compound & space group & case & functional & remark & result \\
\hline
the aqueous cleavage of the Si-Si bond of SiF3-SiH3 (a cluster model of silicon) by NH2O⁻ & - & 3 further explicit waters, etchant at 1 mol/L, associative path & PBE0-D3(BJ)/SMD//B3LYP-D4 & this method missed its lab check & Gibbs free energy barrier at 25 °C (largest rise from the reactants or any preceding minimum) 47.9 kJ mol⁻¹; log10 of the pseudo-first-order Eyring rate constant per bond in s⁻¹ at 25 °C and 1 mol/L etchant 4.4 \\
bare Ru(0001) & - & band of the Ru-O stretch of O bonded to Mo and Ru (mixed with the Mo-Cl stretch of Cl bonded to Mo; the higher in wavenumber of 2 such; one mode per cell) at the reacting site before the step MoO2Cl* → MoO2* + Cl* (earlier: MoO2Cl2 dissociates at its bond to Cl), 1.0 nm² cell & DFT (PBEsol) & - & mean length of the bonds involved in the stretch 2.046 Å \\
amorphous-phase Ga$_2$O$_3$ & - & Ga atom (neighbours O at 1.89, 1.94, 1.94 and 1.97 Å; H at 1.65 Å; nearest metal Ga at 2.79 Å; 1.65 Å from the defect) at interstitial H (charge -1; as H on metal; nearest metals Ga at 1.7 Å, Ga at 1.8 Å, Ga at 2.6 Å, Ga at 2.9 Å and Ga at 3.2 Å) & HSE06 on r2SCAN geometries & such values missed their lab check; a learned potential made the glass; usually not the lowest form at this charge & quadrupole interaction constant C_Q of the ⁷¹Ga nucleus 16.3 MHz; quadrupolar asymmetry parameter η$_Q$ 0.84 \\
the reaction TiCl4* + H* → TiCl3* + HCl* on Si-terminated C54-TiSi2(111) precovered with 17.6 H per nm² & - & 1.36 nm² cell & harmonic transition-state theory on optB88-vdW//rev-vdW-DF2 & the same calculation in rev-vdW-DF2 missed its lab check on clean surfaces' barriers; the surface itself rearranges; the layer has a lower arrangement that the search missed; the barrier may be too high, as the path starts above the reactants' lowest state; the layer rearranges into a higher form than its reference, and a lower one may exist; the search may have missed a lower arrangement of the layer; may include a further rebuilding of the surface; may be too fast, as any rise to the separated fragments isn't counted & common logarithm of the rate constant of the forward reaction in s⁻¹ per site, at 200 °C and unit coverages -7.9; common logarithm of the rate constant of the forward reaction in s⁻¹ per site, at 300 °C and unit coverages -4.2; common logarithm of the rate constant of the forward reaction in s⁻¹ per site, at 400 °C and unit coverages -1.6 \\
TiN(111), with a full layer of NH in the places of the next N & - & O atom (bonded to 2 O, and to Ti of the surface) of intact adsorbed O3, coverage 1.08 per nm² & r2SCAN ΔSCF on r2SCAN+rVV10 geometries & its lab check passed, but had no case like this; an idealized termination; at best metastable, as a reacted form is lower; a bond of the surface opens & O 1s BE (vs. E$_F$, one-point calibration to experiment) 534.06 eV \\
one W adatom on W(110) with substitutional Ir at x = 0.25 in the first atomic layer & - & - & RPBE & the same calculation in r2SCAN+rVV10 missed its lab check on metal adatoms; the added element's arrangement is assumed & adatom adsorption energy E$_{ads}$ (gas-phase atom as zero, negative if bound) -6.557 eV \\
monoclinic hafnium dioxide & P2$_1$/c & Lu atom occupying a Hf lattice site adjacent to interstitial Li (Lu$_{\mathrm{Hf}}$–Li$_{\mathrm{i}}$), charge 0, atom: Li with 5 O at 1.81 to 2.19 Å, 2 Hf at 2.44 to 2.83 Å and 1 Lu at 2.59 Å, part of the defect & DFT (r2SCAN) & - & ground-state Bader charge of Li 0.83 e \\
a regular Hf-O bond near the interface of HfO2 on Ge(001) & - & 1.8 Å into the amorphous HfO2 from interface 1, the upper (001) face of Ge against HfO2, total charge 0, reaction: among the atoms of Hf-O + H2O, a step that breaks Ge-Ge, O-Hf, O-Hf, Hf-O and O-H and forms Ge-O, Hf-O, Hf-O and O-H & DFT (r2SCAN) & one path at one site in one model; a more direct path may be much lower; an end point may not be fully relaxed; r2SCAN's zero-point terms may not suit the hybrids; not checked against measurements & energy at the top of the minimum-energy path relative to the unreacted neutral site and isolated H$_2$O 0.85 eV \\
Sc single atom + V_Se(top) in free-standing InSe monolayer & - & - & HSE06+rVV10 on r2SCAN+rVV10 geometries & the same calculation in r2SCAN+rVV10 missed its lab check & transition-state energy for penetration relative to the free atom -2.63 eV; relative energy of the pass-through transition state (zero: adatom on pristine sheet) 0.22 eV \\
4H-silicon carbide & - & Si-on-C antisite adjacent to a Si-on-C antisite (Si$_{\mathrm{C}}$–Si$_{\mathrm{C}}$), 4H polytype, charge +1, spin 1/2, on the hexagonal site of C and the hexagonal site of C, about Cs symmetry, nucleus: Si with 3 C at 1.86 to 1.87 Å and 1 Si at 2.22 Å, 2.22 Å from the atom with the most spin, mean of 2 alike & r2SCAN on HSE06 geometries & the isotropic part lacks core polarization & Si-29 contact hyperfine constant -54.3 MHz; axial component b of the ²⁹Si hyperfine tensor (A∥ = a + 2b) -15.2 MHz \\
gallium(III) arsenide (GaAs) & - & B atom occupying a Ga lattice site adjacent to a Ga-on-As antisite (B$_{\mathrm{Ga}}$–Ga$_{\mathrm{As}}$), charge -1, spin 1/2, about Cs symmetry, nucleus: As with 4 Ga at 2.45 to 2.46 Å, 4.1 Å from the atom with the most spin, mean of 2 alike & hybrid DFT (HSE06) & rough, as it's sensitive to the k-mesh & ⁷⁵As nuclear quadrupole coupling constant -15.2 MHz; electric field gradient asymmetry parameter 0.61 \\
reaction Mo(CH2CHCH2)Cp(CO)2* + H* → MoCp(CO)2* + CH3CHCH2* on Mo(111) & - & - & harmonic transition-state theory on optB88-vdW//rev-vdW-DF2 & the same calculation in rev-vdW-DF2 missed its lab check on barriers; the saddle is only one stage's, and another may be higher; the barrier may be far too high, as the path may not begin at the reactant's lowest pose; DFT didn't follow the whole path & common logarithm of the rate constant of the forward reaction in s⁻¹ per site, at 200 °C and unit coverages -0.8; common logarithm of the rate constant of the forward reaction in s⁻¹ per site, at 300 °C and unit coverages 1.7; common logarithm of the rate constant of the forward reaction in s⁻¹ per site, at 400 °C and unit coverages 3.5; common logarithm of the rate constant of the back reaction in s⁻¹ per site, at 300 °C and unit coverages -0.7 \\
amorphous In-Ga-Zn oxide (In:Ga:Zn = 1:4:1) & - & O atom (bonded to 3 Ga at 1.85 to 1.91 Å), defect-free, quenched sample 6 & r2SCAN with semicore states & such values missed their lab check; a learned potential made the glass & ¹⁷O quadrupole coupling C_Q (eQV_zz/h) 7.12 MHz \\
silicon carbodiimide nitride (Si$_2$CN$_4$) & Aea2 & interstitial Mo (Mo$_{\mathrm{i}}$) & DD-RSH-CAM & a lower state may be missing; less sure for a partly filled d or f shell; the carriers may be the host's own; a charge may not be stable; this method missed its lab check & (−2/−1) double acceptor level above the valence band 5.83 eV; (−2/−1) double acceptor level below the conduction band 1.63 eV; (−4/−2) transition level above the valence band 6.47 eV; (−4/−2) transition level below the conduction band 0.99 eV \\
zirconium orthosilicate (ZrSiO$_4$) & I4$_1$/amd & N atom occupying an O lattice site adjacent to a P atom occupying a Si lattice site (N$_{\mathrm{O}}$–P$_{\mathrm{Si}}$), defect charge of -2 & DFT (r2SCAN) & - & O Bader charge (mean of 2 atoms, 1.9 Å from defect centre) -1.44 e; Bader partial charge q on one oxygen atom lying 2.3 Å from the defect center -1.19 e; Bader partial charge q on one zirconium atom lying 2.7 Å from the defect center 2.70 e; Bader partial charge q on one silicon atom lying 2.9 Å from the defect center 3.12 e; Bader partial charge q on one zirconium atom lying 2.9 Å from the defect center 2.67 e; O Bader charge (mean of 2 atoms, 3.1 Å from defect centre) -1.46 e \\
amorphous In-Zn-O with In:Zn = 1:5 & - & O atom (bonded to 1 In and 3 Zn; 3.49 Å from the defect) at interstitial H (charge -1; as H on metal; nearest metals Zn at 1.7 Å, Zn at 1.7 Å, Zn at 2.9 Å, Zn at 3.1 Å and Zn at 3.2 Å) & HSE06 on r2SCAN geometries & such values missed their lab check; a learned potential made the glass; usually not the lowest form at this charge & ¹⁷O quadrupole coupling C_Q (eQV_zz/h) -2.57 MHz \\